First-principles data

HfAgLiCl6 (space group No. 163) | r2SCAN | mean net atomic charge of Li from Bader analysis: 0.91 e | mean net atomic charge of Ag from Bader analysis: 0.69 e | mean net atomic charge of Hf from Bader analysis: 2.50 e | mean net atomic charge of Cl from Bader analysis: -0.68 e
In3MgLa12 (space group No. 123) | r2SCAN | mean net atomic charge of La from Bader analysis: 0.48 e | mean net atomic charge of Mg from Bader analysis: -0.61 e | mean net atomic charge of In from Bader analysis: -1.72 e
Sr2AlSi3 (space group Imm2) | r2SCAN | mean net atomic charge of Sr from Bader analysis: 1.33 e | mean net atomic charge of Al from Bader analysis: 0.99 e | mean net atomic charge of Si from Bader analysis: -1.21 e
Fe4Pd15Zn (space group P4/mmm) | r2SCAN | mean net atomic charge of Fe from Bader analysis: 0.85 e | mean net atomic charge of Pd from Bader analysis: -0.26 e | mean net atomic charge of Zn from Bader analysis: 0.55 e
BaSiB2O6 (space group No. 148) | r2SCAN | mean net atomic charge of Ba from Bader analysis: 1.67 e | mean net atomic charge of Si from Bader analysis: 3.36 e | mean net atomic charge of B from Bader analysis: 2.42 e | mean net atomic charge of O from Bader analysis: -1.65 e
ordered MgZr0.5Ti0.5 (space group No. 99) | r2SCAN | mean net atomic charge of Mg from Bader analysis: 0.45 e | mean net atomic charge of Zr from Bader analysis: -0.67 e | mean net atomic charge of Ti from Bader analysis: -0.24 e
Ni14VNb (space group No. 123) | r2SCAN | mean net atomic charge of Nb from Bader analysis: 1.27 e | mean net atomic charge of V from Bader analysis: 1.18 e | mean net atomic charge of Ni from Bader analysis: -0.17 e
CoCeCsSe3 (space group No. 63) | r2SCAN+rVV10 | mean net atomic charge of Cs from Bader analysis: 0.81 e | mean net atomic charge of Ce from Bader analysis: 1.80 e | mean net atomic charge of Co from Bader analysis: 0.67 e | mean net atomic charge of Se from Bader analysis: -1.09 e